Calculated properties

LAK ΔSCF on r2SCAN geometries run on amorphous indium-gallium oxide (1:2 In:Ga), In atom (neighbours O at 2.05, 2.06, 2.10, 2.18 and 2.27 Å; nearest metal Ga at 3.25 Å; 2.58 Å from the defect) at interstitial H (charge +1; as a hydroxyl; nearest metals Ga at 2.4 Å, In at 2.6 Å, Ga at 3.1 Å, Ga at 3.2 Å and In at 3.2 Å) (remark: not checked against measurements; a learned potential made the glass; includes a lasting rearrangement of the glass; without the cell's charged background, about 0.2 eV higher per unit of positive charge) finished: In 3d core-level binding energy shift relative to the In average in the defect-free film = 0.26 eV
r2SCAN ΔSCF run on amorphous indium-zinc oxide (2:1 In:Zn), In atom (with a share of the trapped electrons; neighbours O at 2.14, 2.21, 2.22 and 2.32 Å; nearest metal In at 2.97 Å; 3.24 Å from the defect) at interstitial H (charge -1; as a hydroxyl; nearest metals Zn at 2.5 Å, Zn at 2.6 Å, In at 2.7 Å, In at 2.8 Å and In at 2.9 Å) (remark: not checked against measurements; a learned potential made the glass; metals trap two of the electrons, and in HSE06 such forms are almost never as stable as charge +1; includes a lasting rearrangement of the glass; without the cell's charged background, about 0.2 eV higher per unit of positive charge) finished: In 3d core-level binding energy shift relative to the In average in the defect-free film = -0.03 eV